Calculated properties

clean Cu(100) surface, reaction HfCp(NMe2)3 → Hf(C5H5)(NMe2)2* + NMe2* (HfCp(NMe2)3 = (cyclopentadienyl)tris(dimethylamido)hafnium), surface cell area 1.01 nm² by r2SCAN+rVV10 (remark: this method missed its lab check on barriers; crowded by its periodic images) -> apparent barrier (transition state vs. separated reactants) -1.17 eV
a-HfO₂ with an OH site density of 6.7 sites/nm², tetrakis(dimethylamido)hafnium adsorbed on a full inhibitor layer of (3-aminopropyl)triethoxysilane (bound by APTES + H* → SiC7H18NO2* + C2H6O; 1.7 per nm²), less one molecule per cell,, surface cell area 1.19 nm² by r2SCAN+rVV10 (remark: not checked against measurements; one patch of a glass that a learned potential made; the reference layer relaxed to a lower form) -> molecular adsorption energy (negative if bound) -1.46 eV
amorphous SiO2 with 4.1 OH per nm², carrying the product of O-H* + MoCp2H2 → O-MoH(C5H5)2* + H2, reaction MoH(C5H5)2* + H2 → MoH2(C5H5)2* + H* (with that H on an atom that held the fragment, and then MoC10H12 leaves to the gas), 1.45 nm² cell by optB88-vdW//r2SCAN+rVV10 (remark: not checked against measurements; an approximate top, which may be no true saddle; one patch of a glass that a learned potential made; the precursor's own reaction is doubtful; the slab has a lower form) -> barrier height measured from the adsorbed state 1.22 eV, apparent barrier (transition state vs. separated reactants) 1.06 eV
bare TiC(100), reaction [C4H9S]* + Ru(EtCp)2 → EtCp* + [C4H9S]Ru(EtCp) (Ru(EtCp)2 = bis(ethylcyclopentadienyl)ruthenium) at a full inhibitor layer of butanethiol (bound by BuSH → C4H9S* + H*; 2.5 per nm²), less one molecule per cell,, 1.21 nm² cell, gas at 10 Pa by transition-state theory on r2SCAN+rVV10 (remark: not checked against measurements; no saddle was found; the products lie above the transition state; with estimated vibrations) -> log10 of the reactive sticking probability at 250 °C -20.6
ruthenium (0001) surface with an ordered (2×2) oxygen adlayer in hcp hollows at 1/4 monolayer coverage, (cyclopentadienyl)tris(dimethylamido)hafnium adsorbed, surface cell area 1.01 nm² by r2SCAN+rVV10 (remark: crowded by its periodic images; the adsorbed molecule has a nearly broken bond) -> closest approach of the molecule's Hf to any surface O atom 2.15 angstrom, closest approach of the molecule's Hf to any surface Ru atom 2.88 angstrom, closest approach of the molecule's N to any surface Ru atom 2.24 angstrom, maximum Hf-N bond strain in the molecule on adsorption 22 %, net Bader charge on the adsorbed molecule 0.31 e
clean TiN(100), MoCl5 adsorbed on a full inhibitor layer of phenylphosphonic acid (bound by PhPO3H2 → PC6H6O3* + ½ H2; 4.5 per nm²), less one molecule per cell,, surface cell area 1.78 nm², p = 10 Pa by transition-state theory on r2SCAN+rVV10 (remark: not checked against measurements; each molecule is taken to wait as the bound ion; the adsorbed precursor is ionized, so this holds only at about one per cell; with estimated vibrations) -> log10 of the equilibrium fractional coverage of the molecular (non-dissociated) precursor state at 400 °C, ignoring its reactions 0.0
clean β-Mo₂N-type tetragonal W₂N(001), reaction Ru(EtCp)2 → C14H17Ru* + H* (by C-H scission, with the H going to the surface's N; Ru(EtCp)2 = bis(ethylcyclopentadienyl)ruthenium), surface cell area 1.46 nm² by RPBE//r2SCAN+rVV10 (remark: r2SCAN+rVV10 missed its lab check on barriers; crowded by its periodic images; its electronic state is in doubt; the slab has a lower form) -> apparent barrier (transition state vs. separated reactants) 1.71 eV
W(110)-(2×1)-O (0.5 ML, threefold hollow sites), reaction Ru(EtCp)2 → Ru(EtCp)* + EtCp* (Ru(EtCp)2 = bis(ethylcyclopentadienyl)ruthenium), surface cell area 1.13 nm² by RPBE//r2SCAN+rVV10 (remark: r2SCAN+rVV10 missed its lab check on barriers; the saddle covers only part of the step) -> barrier height measured from the adsorbed state 2.47 eV, apparent barrier (transition state vs. separated reactants) 2.96 eV